Calculated properties

Task: estimate the EAM (force field) result for AlCu2Ag (R3m, no. 160).
Answer: lowest optical phonon at the zone centre (negative if imaginary) 60.78 cm⁻¹

Q: What does PET-OMAD-S (machine-learned potential) give for Zn3SeTe2 (I4/mmm, no. 139)?
A: The lowest optical phonon at the zone centre (negative if imaginary) is -57.33 cm⁻¹.

Task: estimate the PBE+D3(BJ) result for WS2 (P63/mmc) (at 3 GPa).
Answer: lowest optical phonon at the zone centre (negative if imaginary) 38.20 cm⁻¹ and mean electronic relative permittivity 12.28
Experiment gives WS2 (3R, R3m) at ambient pressure an electronic permittivity of 6.8 (along c, from reflectance at 0.83 um, at liquid-nitrogen temperature).

Task: estimate the PBEsol+U result for AlTi3N (Pm-3m, no. 221) (at 3 GPa).
Answer: lowest optical phonon at the zone centre (negative if imaginary) 171.6 cm⁻¹

Q: What does RPBE give for MgSiN2 (P3m1, no. 156) (+1.5% biaxial strain in the (0001) plane, other dimensions held)?
A: The lowest optical phonon at the zone centre (negative if imaginary) is 213.4 cm⁻¹.

Task: estimate the PET-OMat-S (machine-learned potential) result for antifluorite Na2S (Fm-3m) (+1.6% biaxial strain in the (001) plane).
Answer: lowest optical phonon at the zone centre (negative if imaginary) 170.5 cm⁻¹

Task: estimate the MACE-MPA-0 (machine-learned potential) result for Ni3ZrGeSi3 (Pm, no. 6).
Answer: lowest optical phonon at the zone centre (negative if imaginary) 99.11 cm⁻¹

Task: estimate the PBEsol result for CuPt-ordered In2PAs (R3m, no. 160).
Answer: lowest optical phonon at the zone centre (negative if imaginary) 45.51 cm⁻¹

Task: estimate the PBE+D3(BJ) result for 2H-InCuO2 (P6_3/mmc, no. 194) (+3.6% biaxial strain in the (0001) plane).
Answer: lowest optical phonon at the zone centre (negative if imaginary) 30.51 cm⁻¹

Task: estimate the LDA result for Sn (P6_3/mmc, no. 194).
Answer: lowest optical phonon at the zone centre (negative if imaginary) 27.44 cm⁻¹

Task: estimate the SevenNet-l3i5 (machine-learned potential) result for Ba2HfPbO6 (P4/mmm).
Answer: lowest optical phonon at the zone centre (negative if imaginary) 69.83 cm⁻¹

Task: estimate the PBE result for Cu2Ni (I4/mmm, no. 139) (-0.8% biaxial strain in the (001) plane).
Answer: lowest optical phonon at the zone centre (negative if imaginary) 152.1 cm⁻¹

Q: What does PBEsol give for Mg3Zn2CdS3Se3 (P31m) (-1.2% uniaxial strain along [0001])?
A: The lowest optical phonon at the zone centre (negative if imaginary) is 60.41 cm⁻¹, the mean electronic relative permittivity is 5.590 and the long-wavelength refractive index (mean over directions) is 2.364.

Task: estimate the PET-MAD-S 1.6 (machine-learned potential) result for ZnAu2GeS4 (I-42m, no. 121).
Answer: lowest optical phonon at the zone centre (negative if imaginary) -56.96 cm⁻¹

Q: What does PBE give for a two-dimensional (2D) nanosheet of MoSSe (-1% biaxial strain in its plane)?
A: The lowest optical phonon at the zone centre (negative if imaginary) is 201.7 cm⁻¹.

Q: What does PET-OMat-S (machine-learned potential) give for SrRuNO2 (P4/mmm)?
A: The lowest optical phonon at the zone centre (negative if imaginary) is -33.18 cm⁻¹.